{"formula": "Sr3Fe3Si2NbO14", "sg": "P321", "case": "spins up-up-down", "xc": "DFT-HSE06", "energy referenced to the calculation started from parallel spins [meV per Fe atom]": -22.22}
{"formula": "FeCuAl", "sg": "P4/nmm, #129", "case": "spins up-up-down-down", "xc": "SCAN+rVV10", "remark": "doubtful", "energy referenced to the calculation started from parallel spins [meV per Fe atom]": 196.2}
{"formula": "LaFeO3", "sg": "R-3c, #167", "case": "spins 90° spiral", "xc": "DFT-r2SCAN", "remark": "doubtful", "energy referenced to the calculation started from parallel spins [meV per Fe atom]": -174.5}
{"formula": "TaFe", "sg": "Pm-3m", "case": "spins tetrahedral", "xc": "DFT (LDA)", "remark": "doubtful", "energy referenced to the calculation started from parallel spins [meV per Fe atom]": 45.08}
{"formula": "Ba2ScFeO6", "sg": "P4/mmm", "case": "spins 120° spiral", "xc": "rVV10", "remark": "doubtful", "energy referenced to the calculation started from parallel spins [meV per Fe atom]": 73.33}
{"formula": "FeRhPd2", "sg": "P4/mmm, #123", "case": "spins up-up-down", "xc": "LDA (VWN)", "remark": "doubtful", "energy referenced to the calculation started from parallel spins [meV per Fe atom]": 28.24}
{"formula": "FePdSb", "sg": "P4/nmm", "case": "spins up-up-down-down", "xc": "DFT-r2SCAN", "remark": "doubtful", "energy referenced to the calculation started from parallel spins [meV per Fe atom]": 125.3}